Simulation summary

crystal  case  method  remark  result
Be-substituted anatase TiO2 with 1 Be on the Ti sublattice and 1 vacancy on the O sublattice per 8 f.u.  lowest in energy of the arrangements tried, cell shape and volume relaxed  LDA  the same calculation in r2SCAN+rVV10 missed its lab check; these methods wrongly put other TiO2 phases below rutile  energy relative to the rutile phase -8.2 meV per formula unit
dissociative electron capture by gaseous AlFCl2 to give AlCl2⁻ and atomic fluorine  -  CCSD(T)//ωB97X-D3(BJ)  not checked against measurements  thermochemical threshold energy at 0 K 4.32 eV
substitutional H at a site 4.3 Å below the Rh(111) surface  H sits at the side of the vacancy, whose formation is included  BEEF-vdW on rescaled rev-vdW-DF2 geometries  the same calculation in rev-vdW-DF2 missed its lab check on pure metals  substitution energy (H taken from gaseous ½ H2, Rh returned to solid Rh) 1.98 eV
the Si vacancy on Si-terminated C40 TaSi2(10-11)  top atoms shifted to the lowest form found in the cut's own cell  RPBE  the same calculation in r2SCAN missed its lab check on pure metals' adatoms; its lowest form is 2 × Si vacancy plus Si adatom; a lower path may exist  migration barrier (along [010]) 1.15 eV; activation energy of diffusion, formation plus migration (along [010], stoichiometric crystal at 300 °C) 1.55 eV; migration barrier counted from the lowest metastable state on its path (along [010]) 1.05 eV; migration barrier (across [010]) 1.31 eV; activation energy of diffusion, formation plus migration (across [010], stoichiometric crystal at 300 °C) 1.71 eV; migration barrier counted from the lowest metastable state on its path (across [010]) 1.21 eV